* 2H-tungsten(IV) selenide [P6₃/mmc, #194], neutral vacancy on the W sublattice (V_W), cell size N_atoms = 24: PBEsol (remark: doubtful: the moment doesn't fit the electron count, so bands are partly filled on this k-mesh) calculated E_LUMO − E_HOMO 0.000 eV
* FeGa [Pm-3m, #221], (110) facet, thickness t = 8.1 Å: PBEsol total magnetic moment per atom 0.98 μ_B/atom
* 2H-aluminium phosphide, (10-10) facet, thickness t = 10.1 Å: LAK (remark: doubtful: it includes the strain energy of another functional's geometry) surface energy γ 0.97 J m-2
* PdSb2 [Pa-3], (001) surface, 12.9 Å film: AM05 electron work function 4.39 eV
* NbPbS₂ [P6₃/mmc, #194]: LDA density of states N(E) averaged over approximately EF ± 0.4 eV 0.295 states/eV per atom
* Ti₂BSn [P6₃/mmc, #194], neutral vacancy on the B sublattice (V_B), cell size N_atoms = 32: PBEsol density of states N(E) averaged over approximately EF ± 0.4 eV 0.491 states/eV per atom
* K₄Br₃Cl [Im-3m, #229]: PET-OMat-S (machine-learned potential) polycrystalline shear modulus in the Voigt-Reuss-Hill approximation 7.23 GPa, Hill-averaged Young's modulus 18.88 GPa, maximum phonon frequency at Γ (simulation cell) 112.8 cm⁻¹, mixing energy relative to KCl and KBr in the Pm-3m structure 5.951 meV per atom, ν (Hill average) 0.305, polycrystalline P-wave velocity 3.031 km s⁻¹
* Sc2In4AlGaN8 [Amm2]: r²SCAN (remark: doubtful: it includes the strain energy of another functional's geometry) mixing energy relative to ScIn₂GaN₄ and ScIn₂AlN₄ in the Cmmm structure -3.276 meV per atom
* 4H-CdI2 [P63mc], sheet, 1 layer: PBE+D3(BJ) ionization energy 6.28 eV
* Mg₁₀Al₃In [Cm, #8]: LDA (remark: doubtful: it includes the strain energy of another functional's geometry) formation energy 0.01 eV/atom
* Mg₄Zn₃O₇ [C2/m, #12], N-on-O substitution (N_O) (site 4 of 4), 1 in every 21 substituted: PBE cell spin magnetic moment 1 Bohr magnetons, maximum local spin moment 0.314 Bohr magnetons
* Pb₂SSe [R-3m, #166]: PBEsol volume 27.0 Å^3/atom